Computed values

PBEsol+SOC run on CrInS₃ [Cmc2₁] finished: maximum site-projected spin moment = 2.903 μB, largest orbital moment magnitude on any atom = 0.024 μB
r2SCAN run on famatinite-type Cu₃AsSe₄, Nb substitutional on Cu (site 2 of 2), substitution level 1/15 finished: substitution energy E_sub = -0.8 eV
r2SCAN+rVV10 run on GaZnCuSe₃ [Cm], (010) surface, 7.9 Å thin film (remark: doubtful: it includes the strain energy of another functional's geometry) finished: surface energy σ = 0.5 J m-2
PBEsol run on GaCoFe₄ [Cm] finished: total magnetic moment per atom = 1.8 μB per atom
N12 run on L12 Co₃Ta [Pm3̄m], Cu substitutional on Ta, substitution level 1/8 finished: near-Fermi-level density of states (DOS, window half-width ≈ 0.4 eV) = 1.227 states/eV per atom, spin polarization P close to the Fermi level = -35.85 %, total spin magnetic moment of the cell = 15.89 μB, maximum site-projected spin moment = 0.896 μB
r2SCAN+rVV10 run on MgIn2Se4 [Fd-3m], neutral Se vacancy, 28-atom cell finished: computed max. energy gap near E_F = 1.200 eV, computed HOMO-LUMO gap = 1.200 eV
SevenNet-0 (machine-learned potential) run on AgScBaS₂Se [Cmcm], Cd substitutional on Ag, substitution level 1/6 finished: substitution energy E_sub = -0.4 eV
PBEsol run on In₆AuNi₂Pd [Pm] finished: atomic volume = 19 Å³ per atom
optB88-vdW run on TaNb2Mo3 [Pmma], neutral Ta-on-Nb antisite (next to 4 Mo and 4 Nb), 24-atom cell finished: near-Fermi-level density of states (DOS, window half-width ≈ 0.4 eV) = 0.734 states/eV per atom
HSE06 run on Ag₄Sc₃Ge₂ [P31m], neutral Ag interstitial, pure-element reservoirs, 27-atom supercell (remark: doubtful: it includes the strain energy of another functional's geometry) finished: E_f = 2.8 eV
PBEsol run on TaCuGaAl [Pmmm], neutral Cu-on-Ta antisite, 32-atom cell finished: near-Fermi-level density of states (DOS, window half-width ≈ 0.4 eV) = 0.295 states/eV per atom
HSE06 run on Cu₂SiSeTe₂ [Cmc2₁] finished: atomic volume = 24 Å³ per atom
r2SCAN run on ZrCaN₂ [R3̄m] finished: cell parameter a = 3.310 angstrom, c-axis lattice parameter = 16.79 angstrom
MGGAC run on Ta₃HfC₄ [I4/mmm], neutral Ta monovacancy (site 2 of 2), periodic cell with 32 atoms finished: near-Fermi-level density of states (DOS, window half-width ≈ 0.4 eV) = 0.223 states/eV per atom
PBEsol run on Ga2AlBAs4 [R3m] finished: E_f = -0.1 eV atom⁻¹
OFR2 run on GdSr₂O₄ [Pbam] (remark: doubtful: differences from other cells or methods may come from unequal k-meshes, smearings or other settings) finished: spin polarization P close to the Fermi level = 94.87 %